First-principles data

Compound; Space group; Case; Method; Quadrupole coupling eQVzz/h of ²⁷Al [MHz]; Net spin on the atom (in its Voronoi cell) [electrons]
α-aluminum oxide; R3̄c; Ga substituting for Al neighboring C substituting for Al, charge +3, spin 1, about C1 symmetry, nucleus: Al with 6 O at 1.82 to 1.99 Å, 1.88 Å from the atom with the most spin; r2SCAN on HSE06 geometries; -2.25; -0.008
wurtzite AlN; P63mc; Tc on Al's site, charge -2, spin 2, about Cs symmetry, nucleus: Al with 4 N at 1.81 to 1.92 Å, 3.27 Å from the atom with the most spin, mean of 2 alike; r2SCAN on HSE06 geometries; -6.65; 0.021